| Compound | Space group | System | Functional | Remark | Result |
|---|---|---|---|---|---|
| cubic KSrHfBiO$_6$ | F-43m, cubic | ε$_{biax}$ = +1.5% in the (111) plane | vdW-DF-cx | - | theoretical VBM–CBM gap 0.8 eV |
| hexagonal Ta$_2$VN$_3$ | P-6, hexagonal | ε$_{biax}$ = -1.5% in the (0001) plane | DFT-LDA | doubtful | mean density of states in a window of roughly ±0.2 eV centred on E$_F$ 0.181 states/eV per atom |